r²SCAN run on Fe7Mn(010) slab (Cmmm), 5.9 Å film (remark: doubtful: the cell isn't fully relaxed) finished: net spin moment = 2.61 Bohr magnetons per atom
r²SCAN run on Al5CoRu4(110) slab (P4/mmm), 4.2 Å film finished: net spin moment = 0.41 Bohr magnetons per atom
PBEsol run on Co3Ni (R-3m) finished: net spin moment = 1.36 Bohr magnetons per atom
r²SCAN+rVV10 run on MnMg2IBr5 (Cm) finished: net spin moment = 0.56 Bohr magnetons per atom
r²SCAN run on NiAlS2 (I-42d), (110) surface, 7.3 Å film finished: net spin moment = 0.25 Bohr magnetons per atom
r²SCAN run on Ni5Cr (P4/mmm) (remark: doubtful) finished: net spin moment = 0.61 Bohr magnetons per atom
PBEsol run on DyCuSn (P63mc) finished: net spin moment = 1.61 Bohr magnetons per atom
PBEsol+U+D4 run on NpSeO5 (P21/m) finished: net spin moment = 0.14 Bohr magnetons per atom
N12 run on FeSb2O6(100) slab (P42/mnm), 9.4 Å film finished: net spin moment = 0.47 Bohr magnetons per atom
optPBE-vdW run on PdCo4(10-11) slab (R-3m), 8.8 Å film finished: net spin moment = 1.44 Bohr magnetons per atom
LDA run on NiCo2Ru (P-6m2) finished: net spin moment = 0.79 Bohr magnetons per atom
PBEsol run on CuAgF6(10-10) slab (R-3), 4.5 Å film finished: net spin moment = 0.00 Bohr magnetons per atom
GAM run on beta-CrRbCl3(110) slab, 12.0 Å film (remark: not the ground state) finished: net spin moment = 0.80 Bohr magnetons per atom
r²SCAN run on Fe3N2(100) slab (Pnma), 5.7 Å film finished: net spin moment = 1.60 Bohr magnetons per atom
TM run on IrRuMnNb(110) slab (F-43m), 6.5 Å film finished: net spin moment = 0.97 Bohr magnetons per atom
PBEsol run on AlFeMn2 (Fm-3m) (remark: not the ground state) finished: net spin moment = 1.71 Bohr magnetons per atom
r²SCAN+D3(BJ)-ATM run on TiScLa2O6(010) slab (P21/c), 8.5 Å film finished: net spin moment = 0.10 Bohr magnetons per atom
r²SCAN run on CoPt3 (I4/mmm), (100) surface, 7.6 Å film finished: net spin moment = 0.78 Bohr magnetons per atom
HSE12 run on Zr3Fe2Rh, (110) film, about 9 Å thick ({110} on the underlying cubic axes), with Co for the outermost Fe finished: net spin moment = 0.18 Bohr magnetons per atom
HSE03 run on HoRu2Si2 (I4/mmm) finished: net spin moment = 0.82 Bohr magnetons per atom
r²SCAN run on Al3CuFe2, (110)-oriented slab, about 8 Å thick finished: net spin moment = 0.76 Bohr magnetons per atom
PBEsol run on Co4Ir5(110) slab (I4/mmm), 11.0 Å film (remark: not the ground state) finished: net spin moment = 0.49 Bohr magnetons per atom
WC run on PtPdMn2Te8 (C2/m) finished: net spin moment = 0.45 Bohr magnetons per atom
LDA run on CoRh(100) slab (I41/amd), 7.2 Å film finished: net spin moment = 0.97 Bohr magnetons per atom
SOGGA run on NiMn2PdPt2Fe2 (C2/m) finished: net spin moment = 1.68 Bohr magnetons per atom
r²SCAN run on Ni3Rh4Ge(100) slab (I4/mmm), 5.7 Å film finished: net spin moment = 0.75 Bohr magnetons per atom
PBEsol run on MnSrGe (P4/nmm) finished: net spin moment = 0.73 Bohr magnetons per atom
r²SCAN run on Rh2DySi2(100) slab (I4/mmm), 4.0 Å film finished: net spin moment = 0.96 Bohr magnetons per atom
r²SCAN run on Fe3Mn(0001) slab (P63/mmc), 7.8 Å film finished: net spin moment = 3.14 Bohr magnetons per atom
r²SCAN+rVV10 run on Mn4NbZr(10-10) slab (P-3m1), 12.5 Å film finished: net spin moment = 1.80 Bohr magnetons per atom
r²SCAN run on MnB (Cmcm), (100) surface, 7.3 Å film finished: net spin moment = 1.33 Bohr magnetons per atom
PBEsol run on TiVRhGa (F-43m), (110) surface, 8.6 Å film finished: net spin moment = 0.64 Bohr magnetons per atom